Simulation summary

With r2SCAN, we obtain for LaPtCuSi2 (I-4m2) a computed band gap of 0.00 eV.

Calculations on 2H-WS2 (P63/mmc) with r2SCAN+rVV10 yield an electron effective mass in the ab plane of 0.58 m₀ and an electron effective mass along c of 0.52 m₀.

Calculations on AgI2Br4 (P1) with r2SCAN+rVV10 yield a partial DOS of Ag 4d states at E_F per eV and Ag atom of 0.29, a partial DOS of I 5p states at E_F per eV and I atom of 0.37 and a partial DOS of Br 4p states at E_F per eV and Br atom of 0.21.

Calculations on Li2AcInS4 (I-42m) with r2SCAN + spin-orbit coupling yield a hole-band spin splitting of 0.00 meV and a conduction-band spin splitting of 72 meV.

Calculations on MnPd6Ga3 (P2_1/m) with r2SCAN yield a Mn 3d PDOS per atom integrated over occupied states of 5.4, a Mn 3d-band center vs. E_F (occupied states) of -3.48 eV, a Pd 4d PDOS per atom integrated over occupied states of 9.3, a Pd 4d-band center vs. E_F (occupied states) of -3.42 eV, a Ga 4s PDOS per atom integrated over occupied states of 1.1 and a Ga 4s-band center vs. E_F (occupied states) of -7.34 eV.

With r2SCAN, we obtain for Sc2Cu2Ga3 (Cmcm) a partial DOS of Sc 3d states at E_F per eV and Sc atom of 0.82, a partial DOS of Cu 3d states at E_F per eV and Cu atom of 0.16, a partial DOS of Ga 4s states at E_F per eV and Ga atom of 0.029 and a partial DOS of Ga 4p states at E_F per eV and Ga atom of 0.42.

With r2SCAN, we obtain for Hf2NiPdCu2Al2 (P-4m2) a Re ε_r at 633 nm wavelength of -2.2 and an imaginary dielectric function ε_2(633 nm) of 14.

With r2SCAN shifted to the HSE06 gap, we obtain for Gd(SO4)Cl (P2_1/c) a n(0) of 1.72, an ion-clamped dielectric constant of 2.95, a refractive index at 589 nm of 1.73, a birefringence in the long-wavelength limit of 0.024, a birefringence (λ = 589 nm) of 0.026 and a ν_d of 71.